Calculated properties

## beryllium zinc phosphide BeZnP2 (No. 63)
r2SCAN results
density: 3.42 g/cc
decomposition energy ΔE_d (compound minus competing phases): 61 meV atom⁻¹
atomisation energy per atom: 3.28 eV/atom
density of states at the Fermi energy: 0.07 per eV per atom

## SrAgAl (Pmma)
r2SCAN results
density: 4.87 g/cc
decomposition energy ΔE_d (compound minus competing phases): 0 meV atom⁻¹
atomisation energy per atom: 3.05 eV/atom
density of states at the Fermi energy: 0.39 per eV per atom

## lanthanum monofluoride (LaF) (No. 129)
r2SCAN results
density: 5.30 g/cc
decomposition energy ΔE_d (compound minus competing phases): 185 meV atom⁻¹
atomisation energy per atom: 5.22 eV/atom
density of states at the Fermi energy: 0.28 per eV per atom

## magnesium rhodium oxide Mg2Rh2O5 (No. 1), spin-unpolarized
r2SCAN+U results
density: 6.13 g/cc

## Sr2SnWO6 (P21)
r2SCAN results
density: 6.44 g/cc
decomposition energy ΔE_d (compound minus competing phases): 120 meV atom⁻¹
atomisation energy per atom: 5.74 eV/atom

## strontium magnesium indium oxide SrMgIn2O5 (No. 58)
r2SCAN results
density: 5.97 g/cc
decomposition energy ΔE_d (compound minus competing phases): 52 meV atom⁻¹
atomisation energy per atom: 4.85 eV/atom

## titanium tantalum oxide TiTaO3 (No. 2)
r2SCAN+U results
density: 7.89 g/cc
decomposition energy ΔE_d (compound minus competing phases): 82 meV atom⁻¹

## nickel molybdenum sulfide Ni2MoS5 (No. 156)
r2SCAN+rVV10 results
density: 4.74 g/cc
decomposition energy ΔE_d (compound minus competing phases): 59 meV atom⁻¹
atomisation energy per atom: 4.52 eV/atom
density of states at the Fermi energy: 0.24 per eV per atom

## gallium silicide Ga8Si (No. 13)
r2SCAN results
density: 5.52 g/cc
decomposition energy ΔE_d (compound minus competing phases): 29 meV atom⁻¹
atomisation energy per atom: 3.01 eV/atom
density of states at the Fermi energy: 0.14 per eV per atom

## Ba2Cl4K2S (No. 25)
r2SCAN results
density: 3.06 g/cc
decomposition energy ΔE_d (compound minus competing phases): 53 meV atom⁻¹
atomisation energy per atom: 4.01 eV/atom

## IrSe6SiSr2 (No. 2)
r2SCAN results
density: 5.22 g/cc
decomposition energy ΔE_d (compound minus competing phases): 71 meV atom⁻¹
atomisation energy per atom: 4.24 eV/atom

## MgIn2Ga (Cmce)
r2SCAN results
density: 5.89 g/cc
decomposition energy ΔE_d (compound minus competing phases): 37 meV atom⁻¹
atomisation energy per atom: 2.41 eV/atom
density of states at the Fermi energy: 0.31 per eV per atom

## thorium hafnium oxide Th2HfO6 (No. 13)
r2SCAN results
density: 9.78 g/cc
decomposition energy ΔE_d (compound minus competing phases): 42 meV atom⁻¹
atomisation energy per atom: 7.94 eV/atom

## niobium chromium carbide NbCr2C2 (No. 166)
r2SCAN results
density: 6.51 g/cc
atomisation energy per atom: 5.95 eV/atom
density of states at the Fermi energy: 0.416 per eV per atom

## FeIr2 (P-3m1)
r2SCAN results
density: 17.87 g/cc
decomposition energy ΔE_d (compound minus competing phases): 95 meV atom⁻¹
atomisation energy per atom: 6.35 eV/atom
density of states at the Fermi energy: 1.10 per eV per atom

## titanium osmium copper telluride Ti8OsCu2Te (No. 63)
HSE06+D3 results
density: 7.61 g/cc
decomposition energy ΔE_d (compound minus competing phases): 38 meV atom⁻¹